With r²SCAN, we obtain for a scandium dopant on a hafnium site adjacent to a titanium dopant on a hafnium site in monoclinic hafnium(IV) oxide (in the q = -1 charge state) (remark: such values missed their lab check) a ΔEB(O 1s) w.r.t. perfect bulk (initial-state approx., 1 atom, 3.0 Å from defect center) of -0.35 eV, a ΔEB(O 1s) w.r.t. perfect bulk (initial-state approx., 1 atom, 3.2 Å from defect center) of -0.18 eV, a ΔEB(O 1s) w.r.t. perfect bulk (initial-state approx., 1 atom, 3.6 Å from defect center) of -0.21 eV, a ΔEB(O 1s) w.r.t. perfect bulk (initial-state approx., 1 atom, 3.8 Å from defect center) of -0.39 eV, a ΔEB(O 1s) w.r.t. perfect bulk (initial-state approx., 1 atom, 4.0 Å from defect center) of -0.40 eV and a ΔEB(O 1s) w.r.t. perfect bulk (initial-state approx., 1 atom, 4.1 Å from defect center) of -0.34 eV.